DFT results

* Ir8Cu (space group I4/mmm, tetragonal), (100) surface plane, thickness t = 16.2 Å: PBEsol surface energy 3.29 J/m2
* B4P2AsSb (space group R3m, rhombohedral), (11-20) surface plane, thickness t = 6.7 Å: r2SCAN surface energy 1.36 J/m2
* Mo2Ni (space group I4/mcm, tetragonal), (101) surface plane, thickness t = 7.4 Å: PBEsol surface energy 3.05 J/m2
* CaCu2Si (space group P6_3/mmc, hexagonal), (10-10) surface plane, thickness t = 7.0 Å: r2SCAN+rVV10 surface energy 1.61 J/m2
* Zr2Co2Au (space group P4/mbm), (100) surface, 10.3 Å film: HSE03 (remark: doubtful: it includes the strain energy of another functional's geometry) surface energy 2.03 J/m2
* PdAg4Zn5 (space group P4/mmm, tetragonal), (101) surface plane, thickness t = 12.1 Å: r2SCAN+SOC surface energy 1.23 J/m2
* CrTiHfN3 (space group P3m1, trigonal), (11-20) surface plane, thickness t = 9.2 Å: PBEsol (remark: not the ground state) surface energy 2.66 J/m2
* MgCu2SiSe3Te (space group Cm), (010) surface, 4.1 Å film: LDA (remark: doubtful: it includes the strain energy of another functional's geometry) surface energy 0.64 J/m2
* Sc5CuZn4 (space group P4/mmm), (110) surface, 9.3 Å film: r2SCAN surface energy 1.44 J/m2
* MoIr4Cu3Al4 (space group C2, monoclinic), (100) surface plane, thickness t = 8.1 Å: HSE06 (remark: doubtful: it includes the strain energy of another functional's geometry) surface energy 2.21 J/m2
* In2Ga2AsSb3 (space group P3m1), (11-20) surface, 6.6 Å film: PBEsol surface energy 0.39 J/m2
* Ga5Ge (space group Cmmm, orthorhombic), (010) surface plane, thickness t = 11.9 Å: LDA (remark: doubtful: it includes the strain energy of another functional's geometry) surface energy 0.81 J/m2